Computed values

crystal	space group	functional	result
ScCo₂Si₂	I4/mmm, No. 139	r2SCAN	ρ 5.43 g/cm^3; energy above the lowest-energy combination of other phases -58 meV atom⁻¹; E_coh per atom 5.28 eV atom⁻¹; total density of states (TDOS) at E_F 0.42 per eV per atom
NiV₂O₆ (nickel metavanadate)	C2/c, No. 15	r2SCAN+U	ρ 3.61 g/cm^3; energy above the lowest-energy combination of other phases 1 meV atom⁻¹
CuCrSe₂ (copper chromium diselenide)	R3m, No. 160	r2SCAN	ρ 5.95 g/cm^3; energy above the lowest-energy combination of other phases 37 meV atom⁻¹; E_coh per atom 3.69 eV atom⁻¹
MgCr2Se4	C2/m	r2SCAN	ρ 5.04 g/cm^3; energy above the lowest-energy combination of other phases 14 meV atom⁻¹; E_coh per atom 3.70 eV atom⁻¹
Zn₂SnSiSb₄	I4̄, No. 82	r2SCAN	ρ 5.39 g/cm^3; energy above the lowest-energy combination of other phases 29 meV atom⁻¹; E_coh per atom 2.69 eV atom⁻¹
YNi2Ga2	P4/nmm	r2SCAN+rVV10	ρ 7.25 g/cm^3; energy above the lowest-energy combination of other phases 23 meV atom⁻¹; E_coh per atom 4.65 eV atom⁻¹; total density of states (TDOS) at E_F 0.62 per eV per atom
LuBiSe2	R-3m	r2SCAN+rVV10	ρ 7.69 g/cm^3; energy above the lowest-energy combination of other phases 138 meV atom⁻¹; E_coh per atom 4.40 eV atom⁻¹; total density of states (TDOS) at E_F 0.16 per eV per atom
Ti₃ON₃	I4̄3m, No. 217	r2SCAN	ρ 4.49 g/cm^3; energy above the lowest-energy combination of other phases 58 meV atom⁻¹; E_coh per atom 6.54 eV atom⁻¹; total density of states (TDOS) at E_F 0.20 per eV per atom